{"formula": "tungsten telluride", "sg": "R-3m", "case": "compare: structure", "xc": "PBE against the same structure", "PBE energy relative to the lower-energy structure reported in the trial [meV atom⁻¹]": 29}
{"formula": "NaInF4", "sg": "I4_1/amd", "case": "compare: structure", "xc": "PBE against the same structure", "PBE energy relative to the lower-energy structure reported in the trial [meV atom⁻¹]": 34}
{"formula": "barium fluoride", "sg": "P4/nmm", "case": "compare: structure", "xc": "PBE against the same structure", "PBE energy relative to the lower-energy structure reported in the trial [meV atom⁻¹]": 76}
{"formula": "aluminium fluoride", "sg": "Cmmm", "case": "compare: structure", "xc": "PBE against the same structure", "PBE energy relative to the lower-energy structure reported in the trial [meV atom⁻¹]": 31}
{"formula": "LiLuO2", "sg": "I4_1/amd", "case": "compare: structure", "xc": "PBE against the same structure", "PBE energy relative to the lower-energy structure reported in the trial [meV atom⁻¹]": 7}
{"formula": "Ba2CrPaO6", "sg": "P4/mbm", "case": "compare: structure", "xc": "PBE against the same structure", "PBE energy relative to the lower-energy structure reported in the trial [meV atom⁻¹]": 38}
{"formula": "manganese dioxide", "sg": "P2/m", "case": "compare: structure", "xc": "PBE against the same structure", "PBE energy relative to the lower-energy structure reported in the trial [meV atom⁻¹]": 26}
{"formula": "ReO3-type scandium trifluoride", "case": "compare: structure", "xc": "PBE against the same structure", "PBE energy relative to the lower-energy structure reported in the trial [meV atom⁻¹]": -110}
{"formula": "α-NaFeO2-type SrHfN2", "case": "compare: structure", "xc": "PBE against the same structure", "PBE energy relative to the lower-energy structure reported in the trial [meV atom⁻¹]": 25}
{"formula": "Sc3Pt2", "sg": "R-3", "case": "compare: structure", "xc": "PBE against the same structure", "PBE energy relative to the lower-energy structure reported in the trial [meV atom⁻¹]": 24}
{"formula": "BaLaAlO4", "sg": "I4mm", "case": "compare: structure", "xc": "PBE against the same structure", "PBE energy relative to the lower-energy structure reported in the trial [meV atom⁻¹]": 81}
{"formula": "chromium(III) borate", "sg": "Pnma", "case": "compare: structure", "xc": "PBE against the same structure", "PBE energy relative to the lower-energy structure reported in the trial [meV atom⁻¹]": 45}
{"formula": "LiOH·H2O", "sg": "P2", "case": "compare: structure", "xc": "PBE against the same structure", "PBE energy relative to the lower-energy structure reported in the trial [meV atom⁻¹]": 122}
{"formula": "BeAl2O4", "sg": "Fd-3m", "case": "compare: structure", "xc": "PBE against the same structure", "PBE energy relative to the lower-energy structure reported in the trial [meV atom⁻¹]": 54}
{"formula": "gadolinium oxyhydroxide", "sg": "Pmn2_1", "case": "compare: structure", "xc": "PBE against the same structure", "PBE energy relative to the lower-energy structure reported in the trial [meV atom⁻¹]": 35}